Computed values

Within DFT (PBEsol), N substituting for O (next to 1 Fe and 2 Nb) in FeNbO4 (Cmmm) (1 in 24) (remark: doubtful: it includes the strain energy of another functional's geometry) is found to have a substitution energy of 3.76 eV. Within r2SCAN meta-GGA, a 2D slab of Cr2I5Br (remark: doubtful) is found to have an ionization energy of 6.05 eV.